First-principles data

Calculations on a Pt atom (bonded to 1 H at 1.76 Å and 9 Pt at 2.73 to 2.86 Å; bonded to the added H; 2.0 Å into the electrode from the electrode's outer plane) at interstitial H (3.8 Å into the electrode from the electrode's outer plane) in a stack of Pt(111)-electrode/monoclinic HfO<sub>2</sub>(010)/Pt(111)-electrode structure with LAK ΔSCF on r2SCAN geometries (remark: atoms' shifts narrowly missed their lab check; one small model of the interface; a lower structure may be missing) yield a core-level Pt 4f binding-energy shift (relative to the mean line inside the electrode without the defect) of 0.04 eV.